Cl-terminated Si0.5Ge0.5(100)-(2×1) with one Cl per dimer atom, etch step (*Si)SiCl3 + HCl(g) → *SiH + SiCl4(g) (HCl breaking the last Si-Si back bond; once the site has reacted with 2 HCl), reactant geometry at the Si center: r(Si-Cl) = 2.04, 2.04, 2.04 Å, r(Si-Si) = 2.38 Å, the 2.38 Å bond dissociates, in-plane cell area 1.22 nm² by r2SCAN+rVV10 (remark: includes the strain of a crowded layer; its k-points omit Γ, so the gap may be too wide; may include the relief of strain in an etched pit; one random arrangement of the alloy) => E_HOMO of the reacted slab (E_vac = 0, any gas product removed) -6.28 eV, lowest unoccupied energy level of the slab relative to vacuum after the reaction step and removal of any gaseous product -4.62 eV
α-cristobalite SiO2(101) with 4.9 single silanols per nm², etch step (*O)3Si(CH3) + HF(g) + H2O(g) → (*O)3SiF + CH4(g) + H2O(g) (HF replacing CH3, with H2O as the proton's relay), 1.63 nm² cell by r2SCAN+rVV10 (remark: other bonds change too) => E_HOMO of the reacted slab (E_vac = 0, any gas product removed) -8.18 eV, lowest unoccupied energy level of the slab relative to vacuum after the reaction step and removal of any gaseous product -1.57 eV, Δμ per cell along the outward normal (final minus initial surface, any gaseous product removed) -0.23 e Å
amorphous Si3N4 with 4.3 NH2 and 4.3 NH per nm², etch step (*N)2(*NH)Si(OH) + H2O(g) → (*N)2Si(OH)2···*NH2 (H2O adding across the Si-N back bond (to *NH)), at the Si that starts bonded to O at 1.64, N at 1.71, N at 1.79 and N at 1.86 Å, 1.16 nm² cell by r2SCAN+rVV10 (remark: one patch of a glass that a learned potential made; one site of one small amorphous model; the surface is metastable, as it has a lower form) => vacuum-referenced highest occupied eigenvalue of the slab prior to the step -4.71 eV, slab conduction band minimum (CBM) including surface states, relative to vacuum, before reaction -0.88 eV